{"formula": "Mg2Nb3O8", "sg": "C2/m", "xc": "MACE-MPA-0 (machine-learned potential)", "volume [Å³/atom]": 12}
{"formula": "ZrIr6Al", "sg": "P4/mmm", "xc": "DFT-PBEsol", "density of states within about 0.2 eV of the Fermi level [states/eV per atom]": 0.854}
{"formula": "D022 VPt3", "sg": "I4/mmm", "xc": "DFT-r2SCAN", "elastic constant C12 [GPa]": 208.8, "elastic constant C13 [GPa]": 192.4, "elastic constant C33 [GPa]": 376.8, "elastic constant C44 [GPa]": 144.8, "largest spin moment on one atom [μB]": 1.331, "Poisson's ratio (Hill average)": 0.294, "experiment": "VPt3 (phase not stated): ordered moment 1 μB (for V, 1.7 K, atomically ordered)"}
{"formula": "In2Hf3N4", "sg": "P-3m1", "xc": "HSEsol", "theoretical band gap [eV]": 0.0}
{"formula": "D022 Ni3Al", "xc": "SevenNet-0 (machine-learned potential)", "volume [Å³/atom]": 11}
{"formula": "MnNiTe", "sg": "R3m", "xc": "DFT-HSE06", "theoretical band gap [eV]": 0.7}
{"formula": "In6AlP7", "sg": "R3m", "xc": "DFT-HSE06", "theoretical band gap [eV]": 1.6}
{"formula": "K2PbSnGeS4", "sg": "Cm", "case": "cell parameters taken from K2PbSnGeSe4", "xc": "DFT-HSE06", "theoretical smallest direct gap [eV]": 1.739, "median energy of the optical transitions [eV]": 4.736}
{"formula": "Cs3O4F", "sg": "I4/mmm", "case": "external pressure of 4 GPa", "xc": "DFT (LDA)", "density of states within about 0.2 eV of the Fermi level [states/eV per atom]": 1.212}
{"formula": "Rh5Mn", "sg": "P4/mmm", "xc": "SevenNet-0 (machine-learned potential)", "remark": "doubtful: it relaxed to a cell whose proportions differ from the given one's by over 8%", "elastic constant C44 [GPa]": 138.5, "highest zone-centre vibration of the computed cell [cm⁻¹]": 239.7, "Poisson's ratio (Hill average)": 0.350, "longitudinal speed of sound in a polycrystal [km/s]": 5.047, "transverse speed of sound in a polycrystal [km/s]": 2.422, "elastic Debye temperature [K]": 338.0}
{"formula": "PbSe", "sg": "I-43m", "xc": "TASK", "onset of strong absorption (10 per μm) [eV]": 3.554, "reflectance at 589 nm [%]": 11.96, "refractive index at 589 nm": 2.057, "extinction coefficient at 589 nm": 0.000, "refractive index at 193 nm": 1.404, "extinction coefficient at 193 nm": 2.338, "experiment": "PbSe (NaCl-type, Fm-3m): refractive index 4.54 (at 6000 nm)"}
{"formula": "V4NO", "sg": "I41md", "xc": "DFT-PBEsol", "energy of formation [eV/atom]": -1.2}
{"formula": "C6H11NSe5", "sg": "P1", "xc": "rVV10", "volume [Å³/atom]": 13}
{"formula": "VSn2O6", "sg": "P42/mnm", "case": "cell parameters taken from MoSn2O6", "xc": "LAK", "net moment [μB/atom]": 0.1}
{"formula": "Pb2Sn2MgS5", "sg": "R3m", "xc": "vdW-DF-cx", "density of states within about 0.2 eV of the Fermi level [states/eV per atom]": 0.018}
{"formula": "SnBi2HfO6", "sg": "R3", "xc": "DFT-HSE06", "theoretical band gap [eV]": 2.6}